First-principles data

solid Ca(C13H25N2)2 (C13H25N2 has SMILES CC(=CC(C)=NC(C)(C)C)[N-]C(C)(C)C), molecular crystal, space group P21/c, Z = 4 in the primitive cell, hypothetical structure based on the Sr analogue
functional: rev-vdW-DF2
average Ca–N bond length: 2.349 Å
average Ca–C bond length: 2.843 Å
shortest H···H contact between neighboring molecules: 2.02 Å
minimum intermolecular C–H distance: 2.73 Å
shortest C···C contact between neighboring molecules: 3.63 Å